Simulation summary

Task: estimate the HSE06-D3(BJ)//r²SCAN+rVV10 result for the reaction [C6H5N]H* + Y(MeCp)3 → [C6H5N]Y(MeCp)2* + MeCpH (Y(MeCp)3 = tris(methylcyclopentadienyl)yttrium) at a full inhibitor layer of aniline (bound by aniline + OH* → C6H6N* + H2O; 4.2 per nm²) on amorphous HfO₂ with 6.7×10¹⁴ OH/cm² (1.19 nm² supercell) (remark: not checked against measurements; from a constrained structure, not a true saddle; one patch of a glass that a learned potential made).
Answer: transition-state energy (relative to the separated reactants) 3.11 eV and activation barrier (from the adsorbed state) 4.02 eV

Q: What does r²SCAN+rVV10 give for the reaction [C6H6N]* + TiI4 → I* + [C6H6N]TiI3* at a full inhibitor layer of aniline (bound by aniline → C6H6N* + ½ H2; 4.5 per nm²) on bare TiN(100) (1.78 nm² cell) (remark: not checked against measurements; a higher saddle may lie on the way; from a constrained structure, not a true saddle)?
A: The transition-state energy (relative to the separated reactants) is 1.61 eV and the activation barrier (from the adsorbed state) is 2.14 eV.

Q: What does optB88-vdW//r²SCAN+rVV10 give for the reaction RuO4 → RuO4* (between the inhibitors) at a full inhibitor layer of thiophene (bound by thiophene → C4H3S* + ½ H2; 4.7 per nm²) on bare Cu(111) (1.48 nm² cell) (remark: not checked against measurements; the inhibitors move aside, over an unknown barrier; the top may be a constrained point on the way into the layer)?
A: The transition-state energy (relative to the separated reactants) is -0.41 eV.

Task: estimate the optB88-vdW//r²SCAN+rVV10 result for the reaction Hf(NEtMe)4 → Hf(NEtMe)3* + NEtMe* (Hf(NEtMe)4 = tetrakis(ethylmethylamido)hafnium) at a full inhibitor layer of butanethiol (bound by BuSH → C4H9S* + ½ H2; 6.1 per nm²) on bare W(110) (1.48 nm² cell) (remark: not checked against measurements; a surface atom is drawn up, over an unknown barrier; from a constrained structure, not a true saddle).
Answer: transition-state energy (relative to the separated reactants) 9.70 eV, activation barrier (from the adsorbed state) 10.51 eV and shift of the transition-state energy by the inhibitor (inhibited less uninhibited surface, each at its best site) 12.38 eV

Task: estimate the optB88-vdW//r²SCAN+rVV10 result for the reaction HfCl4 → HfCl3* + Cl* at a full inhibitor layer of aniline (bound by aniline → C6H6N* + ½ H2; 4.0 per nm²) on Ru(0001), with a quarter layer of O in hcp hollows (2×2) (1.76 nm² cell) (remark: not checked against measurements; an inhibitor lifts off the surface, over an unknown barrier; includes a rearrangement of the surface; the inhibitors move aside, over an unknown barrier; the top may be a constrained point on the way into the layer).
Answer: transition-state energy (relative to the separated reactants) 0.53 eV and shift of the transition-state energy by the inhibitor (inhibited less uninhibited surface, each at its best site) 2.44 eV